Calculated properties

the reaction Ru(acac)2(CO)2* + O* → Ru(acac)2(CO)* + CO2* on Ru(0001) precovered with 7.5 O per nm² (1.59 nm² cell, acac: acetylacetonate) was studied in RPBE//rev-vdW-DF2 (remark: only an estimate, as no saddle converged; the clean surface's cell may differ in width; the clean surface's value is doubtful), where its E_TS(covered) − E_TS(clean), both relative to the gas phase equals 2.65 eV.
Ir(hfac)(CO)2(ads) → Ir(hfac)(CO)(ads) + CO(ads) on Ir(211) bearing 2.2 Si atoms per square nanometre (1.82 nm² cell, hfac: hexafluoroacetylacetonate) was studied in r²SCAN+rVV10//rev-vdW-DF2 (remark: the same calculation in rev-vdW-DF2 missed its lab check on clean surfaces' barriers; it binds differently on the clean surface; the top lies below the separated reactants or products), where its E_TS(covered) − E_TS(clean), both relative to the gas phase equals 0.76 eV.
the elementary step Rh(acac)(CO)2* → Rh(CH3C(O)CHC(CH2)O)(CO)2* + H* on O-precovered Rh(211) (7.9 O/nm²) (1.78 nm² cell, acac: acetylacetonate) was studied in RPBE//rev-vdW-DF2 (remark: the layer rearranges into a higher form than its reference, and a lower one may exist; it binds differently on the clean surface), where its E_TS(covered) − E_TS(clean), both relative to the gas phase equals 2.89 eV.
H2* → 2 H* on acac-precovered Mo(110) (1.7 acac/nm²) (1.75 nm² cell, acac: acetylacetonate) was studied in optB88-vdW//rev-vdW-DF2 (remark: the same calculation in rev-vdW-DF2 missed its lab check on clean surfaces' barriers; the search may have missed a lower arrangement of the layer; the clean surface's cell may differ in width), where its E_TS(covered) − E_TS(clean), both relative to the gas phase equals 0.03 eV.
the reaction Ru(chd)(CO)3* → Ru(cyclo[CH2CHCHCHCHCH])(CO)3* + H* on Al-terminated RuAl(100) precovered with 14.9 Al per nm² (1.61 nm² cell, chd: 1,3-cyclohexadiene) was studied in optB88-vdW//rev-vdW-DF2 (remark: the same calculation in rev-vdW-DF2 missed its lab check on clean surfaces' barriers; the layer is metastable; it binds differently on the clean surface), where its E_TS(covered) − E_TS(clean), both relative to the gas phase equals 1.10 eV.